crystal & system & method & remark & result \\
\hline
Mn on the Al site at the coincidence interface between RuAl(110) and N-terminated TiN(111) & area per solute 1.64 nm², supercell with 13:21 surface cells, rotation angle 11.3°, in-plane strains in TiN of 1.7% and -1.2% & r2SCAN & this method missed its lab check; an idealized interface, with no sites tried inside the TiN; the host has moments that may be an artifact & free-surface minus interface segregation energy per solute atom (Rice-Wang, negative = embrittling), with the solute on the RuAl fracture surface 0.09 eV; change in work of separation per unit area, solute on the RuAl fracture surface 0.01 J/m2 \\
c-boron nitride & vanadium substituting for boron, charge +1, spin 1/2, about D2d symmetry, nucleus: V with 4 N at 1.79 Å, part of the defect and with the most spin & DD-PBE0 on HSE06 geometries & not checked against measurements & vanadium-51 quadrupolar coupling C$_{Q}$ -7.71 MHz \\
an O vacancy near the interface of HfO2 on Si(001) & 1.0 Å into the amorphous HfO2 from interface 2, the lower (001) face of Si against HfO2, total charge +1, reaction: H in the O vacancy → the vacancy + H on a nearby anion & r2SCAN & one path at one site in one model; only H's modes are counted; not checked against measurements & zero-point energy contribution to the forward reaction barrier for hydrogen (¹H) -0.061 eV; zero-point vibrational energy (ZPVE) correction to the forward barrier height, deuterium case -0.043 eV; zero-point energy correction to the reverse barrier for hydrogen -0.157 eV; ΔE$_{ZPE}$,rev (D) -0.111 eV; ΔZPE of reaction for H 0.096 eV; reaction-energy shift from zero-point motion for ²H 0.068 eV \\
hydroxylated monoclinic HfO$_{2}$($\bar{1}$11) surface bearing 2.3 terminal OH and 2.3 bridging OH per nm² & reaction O-H* + ZrBr4 → O-ZrBr3* + HBr (first ligand exchange), simulation box cross-sectional area: 1.31 nm2 & r²SCAN+rVV10 & other bonds change too; so low a frequency is only rough & lower limit of the transition-state imaginary vibrational frequency 139 cm^-1 \\